| Crystal | Space group | Method | Result |
|---|---|---|---|
| Mg2IrZn3 | R-3m | DFT (r2SCAN) | maximum ρλ over the transport axes 16.6 ×10⁻¹⁶ Ω m² |
| Ta2NbTe6 | C2/m | r2SCAN+rVV10 | maximum ρλ over the transport axes 101 ×10⁻¹⁶ Ω m² |
| MgAu3 | I4/mmm | DFT (r2SCAN) | maximum ρλ over the transport axes 17.9 ×10⁻¹⁶ Ω m² |
| NiPt | Cmm2 | DFT (r2SCAN) | maximum ρλ over the transport axes 11.5 ×10⁻¹⁶ Ω m²; current spin polarization 28 % |
| Sr2Pt2Zn3 | C2/m | DFT (r2SCAN) | maximum ρλ over the transport axes 26.4 ×10⁻¹⁶ Ω m² |
| La2Zn2Sn3 | Cmcm | DFT (r2SCAN) | maximum ρλ over the transport axes 60.8 ×10⁻¹⁶ Ω m² |
| Ti2FeNiIr2Ga2 | P-4m2 | DFT (r2SCAN) | maximum ρλ over the transport axes 23.6 ×10⁻¹⁶ Ω m² |
| TiTa4W | C2/m | DFT (r2SCAN) | maximum ρλ over the transport axes 8.38 ×10⁻¹⁶ Ω m² |
| ScNi4B4 | P4_2/nmc | DFT (r2SCAN) | maximum ρλ over the transport axes 12.1 ×10⁻¹⁶ Ω m² |
| BaRh2In2 | I4/mmm | DFT (r2SCAN) | maximum ρλ over the transport axes 52.6 ×10⁻¹⁶ Ω m² |
| MgPdPtZn | I-4m2 | DFT (r2SCAN) | maximum ρλ over the transport axes 16.6 ×10⁻¹⁶ Ω m² |
| CaNi2Sn2 | I4/mmm | DFT (r2SCAN) | maximum ρλ over the transport axes 12.7 ×10⁻¹⁶ Ω m² |
| Zr12In3Bi | Pmmm | DFT (r2SCAN) | maximum ρλ over the transport axes 24.5 ×10⁻¹⁶ Ω m²; current spin polarization 11 % |
| Li3Sc2HfS6 | C2/m | DFT (r2SCAN) | maximum ρλ over the transport axes 57.7 ×10⁻¹⁶ Ω m² |
| CaPaNi2P2 | P-3m1 | DFT (r2SCAN) | maximum ρλ over the transport axes 86.4 ×10⁻¹⁶ Ω m² |
| Cu2Zn7Ga2 | C2/m | DFT (r2SCAN) | maximum ρλ over the transport axes 14.3 ×10⁻¹⁶ Ω m² |